Formula; Symmetry; System; Method; Remark; Result
Ba3Ge2In3O14Ta; #143; -; hybrid DFT (HSE06); -; calculated band gap 4.41 eV
Na2HfCl6; R-3; -; HSE06+D3; -; cell volume per atom 24.8 Å³/atom
Fe5Ge4Na4O24Si3; #1; -; r2SCAN+U; -; "ρ_calc 4.10 g cm⁻³; formation energy ΔEcp relative to the most competing phases 28 meV atom⁻¹"
BaMg2O3; Immm; Cr on Mg's site; r2SCAN, against HSE06's band edges; -; "donor level below the CBM 1.53 eV; depth of the deepest energy level introduced by chromium 2.02 eV"
Ge4Zr5; #92; interstitial O (O_i); DFT (r2SCAN); -; "binding energy (BE) of one additional O atom 3.59 eV; ΔV_rel(O_i) 8.1 Å^3; Δμ_tot of the cell upon incorporation of a single O atom 0.00 μB"
BrCa2F5Th; #166; -; r2SCAN+rVV10; -; ΔHf -3.70 eV atom⁻¹
In2O7V2; #227; -; r2SCAN+U; -; ρ_calc 6.18 g cm⁻³
Al2B2Na2O7; #163; -; DFT (r2SCAN); -; magnetic moment 0.00 μ_B/atom
As3La2NaPt3; #167; -; DFT (r2SCAN); -; bulk elastic modulus 96 GPa
YNiF5; C2/c; (010) surface; DFT (r2SCAN); -; "E_ads of CO (this calculation's functional) -0.71 eV; adsorbate bond length d(CO) 1.124 Å"
magnesium gallium selenide (MgGa2Se4); #10; (001) slab; r2SCAN+rVV10; -; E_vac − E_VBM 6.33 eV
Co3GaRh12; #229; -; DFT (r2SCAN); -; ΔHf -0.06 eV atom⁻¹
CsNb8O16Sr3; #11; -; DFT (r2SCAN); -; "weighted surface energy γ̄ (Wulff shape) 0.73 J/m²; percentage of total facet area from the dominant form in the equilibrium morphology 66 %; flatness of the minimum-surface-energy crystal shape 3.67; elongation of the Wulff shape 1.02; Wadell sphericity of the Wulff polyhedron 0.67; E_f of a 5 nm nanoparticle -2.698 eV atom⁻¹"
Zr36Cd15In3N19; P-6m2; neutral N vacancy, N-rich; DFT (r2SCAN); -; energy of formation -0.08 eV
CsNi20Sn4Te8; #123; -; r2SCAN+rVV10; the magnetic order is undecided; "maximum atomic magnetic moment μ_max 0.15 μB; magnetization 0.04 T; abs((N_↑ − N_↓)/(N_↑ + N_↓)) at EF 6 %; min(E_non-FM) − EFM 0.0 meV per magnetic atom"
SiV7; #139; -; DFT (r2SCAN); -; cell volume per atom 13.1 Å³/atom
strontium fluoroberyllate (SrBeF4); #141; -; DFT (r2SCAN); -; "ρ_calc 3.48 g cm⁻³; formation energy ΔEcp relative to the most competing phases 28 meV atom⁻¹; cohesion energy 5.40 eV atom⁻¹"
AsAuSr2; #225; -; r2SCAN+rVV10; -; bulk elastic modulus 49 GPa
Y3Si6N11; P4bm; -; DFT (r2SCAN); -; "ρ_calc 4.12 g cm⁻³; formation energy ΔEcp relative to the most competing phases -44 meV atom⁻¹; cohesion energy 6.19 eV atom⁻¹"
B3GaHfTa; #63; -; DFT (r2SCAN); -; cell volume per atom 11.2 Å³/atom
CeLa2O10Ti2Y; #6; -; DFT (r2SCAN); the magnetic order is undecided; magnetic moment 0.00 μ_B/atom
AlGa2Zr; #164; (20-21) slab; DFT (r2SCAN); -; work function 4.33 eV
Al3C3La; #160; -; hybrid DFT (HSE06); -; "calculated Eg (direct) 1.41 eV; calculated energy gap including spin-orbit interaction 1.03 eV"
FNaSrTe; #129; -; DFT (r2SCAN); -; bulk elastic modulus 39 GPa